DFT results

KSeF5 in Pnma | HSE | calculated smallest valence-to-conduction band separation at the same k-point 6.26 eV | calculated band gap with SOC 6.25 eV
IBrCl2 in P-1 | HSE | calculated smallest valence-to-conduction band separation at the same k-point 2.45 eV | calculated band gap with SOC 2.37 eV | calculated minimum vertical band gap in the presence of SOC 2.42 eV
CeVO4F in C2/m | HSE | calculated smallest valence-to-conduction band separation at the same k-point 3.03 eV | calculated band gap with SOC 2.87 eV | calculated minimum vertical band gap in the presence of SOC 2.95 eV
Cs3Ce2AgSe6 in C2/m | HSE | calculated smallest valence-to-conduction band separation at the same k-point 1.55 eV | calculated band gap with SOC 1.45 eV
PtGeTe in Pca21 | HSE | calculated smallest valence-to-conduction band separation at the same k-point 0.81 eV | calculated band gap with SOC 0.31 eV | calculated minimum vertical band gap in the presence of SOC 0.71 eV
Cs4PbO4 in P21/c | r2SCAN+rVV10 | calculated smallest valence-to-conduction band separation at the same k-point 2.41 eV | calculated band gap with SOC 2.42 eV
GdCuO3 in Pnma | HSE | calculated smallest valence-to-conduction band separation at the same k-point 1.58 eV
Tl3Sc2PuS6 in C2/m | HSE | calculated smallest valence-to-conduction band separation at the same k-point 1.83 eV
Cs3Sm2TbSe6 in C2/m | HSE (remark: 4f levels left out) | calculated smallest valence-to-conduction band separation at the same k-point 2.97 eV
Na2TlVBr6 in P1 | HSE | calculated smallest valence-to-conduction band separation at the same k-point 2.26 eV | calculated band gap with SOC 2.12 eV
Cs2SiB4O9 in C2 | HSE | calculated smallest valence-to-conduction band separation at the same k-point 6.44 eV | calculated band gap with SOC 6.44 eV
Rb3Hg2ZnF9 in P-3m1 | HSE | calculated smallest valence-to-conduction band separation at the same k-point 3.56 eV | calculated band gap with SOC 3.08 eV | calculated minimum vertical band gap in the presence of SOC 3.46 eV
CdSiTeO6 in P-31c | HSE | calculated smallest valence-to-conduction band separation at the same k-point 4.52 eV | calculated band gap with SOC 4.38 eV | calculated minimum vertical band gap in the presence of SOC 4.52 eV
Na2Fe2NpO6 in Cm | r2SCAN+U | calculated smallest valence-to-conduction band separation at the same k-point 1.40 eV | calculated band gap with SOC 1.18 eV
Tl2SrNpF8 in Pmmm | HSE | calculated smallest valence-to-conduction band separation at the same k-point 3.46 eV
Ag2HgSeBr2 in Cmc21 | HSE | calculated smallest valence-to-conduction band separation at the same k-point 2.46 eV | calculated band gap with SOC 2.06 eV | calculated minimum vertical band gap in the presence of SOC 2.41 eV